DFT results

Task: estimate the RPBE//rev-vdW-DF2 result for the reaction Ru(acac)2(CO)2* → Ru(acac)(CO)2* + acac* on Al/Ru-terminated RuAl(110) (acac: acetylacetonate) (remark: this method puts whole depositions too far uphill).
Answer: reaction energy at infinite separation of the adsorbed species -1.40 eV

Task: estimate the RPBE//rev-vdW-DF2 result for the reaction SiH4* + I* → SiH3* + HI* on Si-terminated Mo3Si(110) precovered with 5.9 I per nm² (1.35 nm² cell) (remark: not checked against measurements; an adsorbed state may be short-lived).
Answer: reaction energy at infinite separation of the adsorbed species 0.38 eV